DFT results

Crystal  Method  Remark  Result
Im-3m Cr(100) on Fm-3m TiC(100)  r2SCAN+rVV10  -  work of separation 4.24 J/m²; shortest distance across 2.00 Å; contact potential -0.734 eV
rhombohedral Sb2Te3 (0001)/orthorhombic Sr2SnS4 (100) interface  r2SCAN+rVV10  -  work of separation 0.284 J/m²; shortest distance across 3.27 Å; interface dipole 0.277 eV
Im-3m Ta(100) on P4/nmm ThOTe(001)  r2SCAN+rVV10  this method failed a lab check: work of separation  work of separation 1.33 J/m²
cubic TiC (100)/cubic TaN (100) interface, lattice match 2  r2SCAN+rVV10  -  work of separation 2.08 J/m²; shortest distance across 2.08 Å; contact potential 1.47 eV